DFT results

formula  space group  case  theory  remark  result
clean Ru(0001) surface  -  reaction HfCp(NMe2)3 → C11H22HfN3* + H* (by C-H scission; HfCp(NMe2)3 = (cyclopentadienyl)tris(dimethylamido)hafnium) at a full inhibitor layer of benzenethiol (bound by PhSH → C6H5* + S* + ½ H2; 1.9 per nm²), 10 Pa gas pressure, 1.57 nm² cell  transition-state theory on r2SCAN+rVV10  not checked against measurements; the inhibitors move aside, over an unknown barrier; with estimated vibrations  Arrhenius activation energy Ea with the adsorbed state as initial state, T = 250 °C 1.92 eV; log10 of the pre-exponential factor for the reaction from the adsorbed state in s⁻¹ at 250 °C 8.4; log k (base 10, k in s⁻¹) for the surface reaction from the adsorbed state at 250 °C -10.2; log10 of the reaction probability per surface collision at 250 °C -21.2
Cl⁺ fragment ion production via e⁻ + RuCl₄ → RuCl₃ + Cl⁺ + 2e⁻ in the gas phase  -  -  B2GP-PLYP-D3(BJ)//ωB97X-D3(BJ)  not checked against measurements; a ground state's spin is unsure  thermochemical onset at 0 K 15.50 eV
Al_Ta substitutional defect in amorphous Ta₃₉Al₁₄N₄₇  -  averaged over the different sites  r2SCAN  not checked against measurements; a learned potential made the glass; some hops don't start from their lowest state; sites were chosen for an easy hop of the host's atom  binding energy of the solute–V_Ta pair at neighbouring sites (positive = bound) -0.01 eV; barrier to jump into a neighbouring Ta vacancy 0.31 eV; vacancy-mechanism activation energy referenced to Ta self-diffusion, ΔEm − Eb with Eb positive for attraction -1.15 eV
clean Cu(111) surface  -  bis(ethylcyclopentadienyl)ruthenium adsorbed on a full inhibitor layer of acetylacetone (enol) (bound by Hacac → C5H7O2* + ½ H2; 2.7 per nm²), slab cell with a surface area of 1.48 nm²  rev-vdW-DF2//r2SCAN+rVV10  not checked against measurements  E_ads of the molecule (negative = bound) -0.61 eV
N in place of one Mo atom 0.1 Å below the Mo/Si-terminated tetragonal MoSi2(110) surface  -  N relaxes off the site  BEEF-vdW on rescaled rev-vdW-DF2 geometries  the same calculation in rev-vdW-DF2 missed its lab check on pure metals; metastable, as the impurity lies over 1 eV lower away from the site  substitutional impurity formation energy (μ_N set by gaseous NH₃ minus 3/2 H₂, μ_Mo by bulk solid Mo) 2.33 eV; seg. energy (ref. like site at depth 4.6 Å, negative favors this site) -2.97 eV
gas-phase dissociative electron attachment e⁻ + SiMe3(NEt2) → SiMe2(NEt2) + CH3⁻  -  -  CCSD(T)//ωB97X-D3(BJ)  not checked against measurements  thermochemical onset at 0 K 3.80 eV
diamond cubic Si  Fd-3m  vacancy of Si next to a vacancy of Si, charge -1, spin 1/2, about Cs symmetry, nucleus: Si with 4 Si at 2.36 to 2.37 Å, 3.9 Å from the atom with the most spin, mean of 2 alike  HSE06  the ground state is unsure; may not be the lowest state of this charge; may be spin-contaminated; not the lowest state that a search found; the isotropic part lacks core polarization  Fermi-contact hyperfine coupling a for silicon-29 -24.0 MHz; ²⁹Si anisotropic hyperfine parameter b (with A∥ = a + 2b) -3.76 MHz
clean Mo(110) surface  -  reaction MoO2Cl2 → MoOCl2* + O* at a full inhibitor layer of acetic acid (bound by AcOH → C2H3O* + O* + ½ H2; 3.9 per nm²), 10 Pa gas pressure, 1.54 nm² cell  transition-state theory on rev-vdW-DF2//r2SCAN+rVV10  not checked against measurements; its electronic state is in doubt; with estimated vibrations  Arrhenius activation energy Ea with the adsorbed state as initial state, T = 400 °C 0.17 eV; log k (base 10, k in s⁻¹) for the surface reaction from the adsorbed state at 400 °C 11.9; decadic logarithm of the reverse reaction rate constant, k in s⁻¹, at 400 °C 8.6; log10 of forward reaction events per site per second at 400 °C, disregarding the reverse reaction 4.2
Y₄PtGa₁₂  Im3̄m, No. 229  cell and coordinates from the r²SCAN meta-GGA  PBEsol + Boltzmann transport with a constant mean free path  the same calculation in r2SCAN missed its lab check  ordinary low-field Hall coefficient RH at 295 K (negative for electrons) 4.97 ×10⁻¹⁰ m³/C
amorphous Si-O-C network in which 9% of the atoms are C and none are H (model stoichiometry Si₄₂C₁₀O₆₄)  -  one H2 molecule, at one cell's lowest site, centred 3 Å from the nearest atom of the undisturbed glass, closest contacts H to O 2.71 Å and H to O 2.94 Å, at rest  r2SCAN+rVV10  the glass is a bond-switching model  overall charge on the molecule by Bader partitioning 0.00 e; intramolecular bond length 0.747 angstrom; Δr_max of the host atoms 0.01 angstrom; glass strain energy 0.00 eV
the aqueous cleavage of the Si-O bond of Si(OSiH3)2(OH)-OSiH3 (a cluster model of SiO2) by HO2⁻ (keeping its O-O bond)  -  3 further explicit waters, etchant at 1 mol/L, associative path  ωB97M-V/C-PCM//B3LYP-D4  this method missed its lab check  ΔG‡(25 °C, largest rise from reactants or any earlier minimum) 61.0 kJ mol⁻¹; per-bond log10 TST rate (rate in s⁻¹) for 1 M etchant at T = 25 °C 2.1
a-In–Ga–Zn–O with cation ratio In:Ga:Zn = 3:1:1  -  O atom (neighbours Zn at 2.02 Å (which has 4 O), In at 2.06 Å (4 O), In at 2.22 Å (6 O), Zn at 2.22 Å (5 O); 2.63 Å from the defect) at an O vacancy holding two H (charge 0; as two H on metals; the missing O was bonded to 1 In and 3 Zn; nearest metals Zn at 1.9 Å, Zn at 2.1 Å, In at 2.1 Å, Zn at 2.8 Å and Zn at 3.3 Å)  HSE06 ΔSCF on r2SCAN geometries  not checked against measurements; a learned potential made the glass  O 1s XPS binding energy shift vs. the mean over O atoms in the defect-free film -0.01 eV
gas-phase dissociation Ti(iPr)(OMe)3 → Ti(OMe)3 + iPr  -  -  PBE0-D3(BJ)//ωB97X-D3(BJ)  not checked against measurements  bond strength (BDE, 0 K) 2.00 eV
Al-doped monoclinic ZrO₂ (P21/c) with 6.25% of cation sites doped, charge-compensating O vacancies on 1.56% of O sites and uncompensated O vacancies on a further 3.12%  -  stress-free, Zr₃₀Al₂O₆₁ SQS supercell, one configuration  LDA  not checked against measurements  energy referenced to the polar Pca21 structure 2.0 meV per formula unit
the first intermediate in the aqueous cleavage of the Si-Si bond of SiH(OSiH3)(SiH3)-SiH3 (a cluster model of silicon's native oxide) by F⁻  -  3 further explicit waters, etchant at 1 mol/L, associative path; at this point: adduct  B3LYP-D4/C-PCM  -  Si–Si distance to the leaving group 2.343 angstrom; new-bond length d(Si–F) 2.357 angstrom; angle between the newly formed bond and the leaving-group bond 76 deg
V_O in a-In-Ga-Zn-O (In:Ga:Zn = 5:1:6)  -  simulation cell of 162 atoms, sample ID 7  HISS + transition-state theory with r2SCAN prefactors  a learned potential made the glass; not checked against measurements; the highest saddle's energy is only estimated; corrected for the glass's own relaxation  activation energy for defect diffusion (charge +2, 100–400 °C) 1.38 eV; log10 of the pre-exponential factor of the diffusion coefficient in cm²/s, q = +2, from 100 to 400 °C -2.1
monoclinic HfO2(001) between TaC(001) electrodes  -  Hf atom (bonded to 6 O at 2.02 to 2.24 Å and 1 C at 2.74 Å; 2.8 Å into the monoclinic HfO2(001) from the electrode's outer plane) in a stack  r2SCAN  one small model of the interface  Bader charge on Hf in the ground state 2.69 e; number of screening electrons drawn onto the core-hole atom in states within roughly 1 eV of the Fermi energy 0.60
RhSi  Pnma, No. 62  0.2 at% Si above stoichiometry  PBEsol + transition-state theory with r2SCAN vibrations  the same calculation in r2SCAN missed its lab check on diffusion in compounds; a lower path may exist  activation energy for net-transport (non-tracer) diffusion of Rh along the c axis at 300 °C 3.08 eV; log₁₀(Dc / cm² s⁻¹) for net Rh transport at 100 °C (non-tracer) -46.7; log₁₀(Dc / cm² s⁻¹) for net Rh transport at 300 °C (non-tracer) -32.2; log₁₀(Dc / cm² s⁻¹) for net Rh transport at 400 °C (non-tracer) -28.2
a-In–Ga–Zn–O with cation ratio In:Ga:Zn = 2:1:1  -  O atom (bonded to 2 In and 1 Ga; 3.41 Å from the defect) at an O vacancy (charge +2; the missing O was bonded to 2 In and 1 Ga; nearest metals In at 2.2 Å, Ga at 2.9 Å, Zn at 3.2 Å, In at 3.4 Å and Ga at 3.8 Å)  r2SCAN  not checked against measurements; a learned potential made the glass; without the cell's charged background, about 0.2 eV higher per unit of positive charge; with the core hole its sign may differ  initial-state O 1s core-level shift (CLS) from the mean O binding energy in the defect-free film -0.17 eV; initial-state O 1s core-level binding energy shift relative to the same atom in the defect-free structure -0.26 eV
gas-phase electron-impact dissociative ionization e + Mg(SH)₂ → Mg(SH)⁺ + SH + 2e  -  -  ωB97M-V//ωB97X-D3(BJ)  not checked against measurements  thermochemical onset at 0 K 10.81 eV
K–Bi pair (neutral atoms, isolated)  -  CM-frame energies, classical scattering off the repulsive wall of the lowest electronic state found  scalar-relativistic MP2  not checked against measurements  momentum-transfer cross section at 100 eV 5.16 Å²; momentum-transfer cross section at 300 eV 3.09 Å²; momentum-transfer cross section at 1000 eV 1.62 Å²; momentum-transfer cross section at 3000 eV 0.832 Å²
AlN  P6₃mc, No. 186  ordered S-for-N substitution (1 per 8 N sites), B4 parent lattice, cell formula Al₈N₇S, cell symmetry P3m1, total charge 0, shear plane (101̄0), shear direction [1̄21̄0], all other stresses zero  r2SCAN  run without spin, though a magnetic state lies lower at the highest stress  Cauchy shear stress at 21% shear strain 17.9 GPa; Cauchy shear stress at 22.8% shear strain 18.0 GPa; Cauchy shear stress at 24.5% shear strain 17.8 GPa; Cauchy shear stress at 28% shear strain 15.7 GPa
ordered Hf₀.₅Zr₀.₅O₂  Pc, No. 7  C_O-Hᵢ complex, polar orthorhombic phase, Hf and Zr in alternate (001) planes, charge 0, spin 1/2, on the O site with 2 Hf and 1 Zr at a mean 2.11 Å, about C1 symmetry, nucleus: Hf with 6 O at 2.05 to 2.23 Å, 1 C at 2.29 Å and 1 H at 2.48 Å, 2.29 Å from the atom with the most spin  HSE06  this charge is never the stable one; the isotropic part lacks core polarization  isotropic hyperfine coupling constant of ¹⁷⁷Hf 105 MHz; ¹⁷⁷Hf anisotropic hyperfine parameter b (A∥ = a + 2b) 13.4 MHz
polar orthorhombic (Pca21) Hf0.5Zr0.5O2 with Ca on 3.12% of the cation sites and compensating vacancies on 1.56% of the O sites  -  (001) film at 0% biaxial strain, one quasi-random Zr16Hf15CaO63 cell, uniform polarization reversal with oxygen crossing the cation planes, through Pbcm  PBEsol  not checked against measurements  ferroelectric switching barrier 154.6 meV per formula unit; energy of the switched state referenced to the as-built state, dopants staying on the same sites 0.7 meV per formula unit; Ps along c (ΔP/2) 65.7 μC/cm2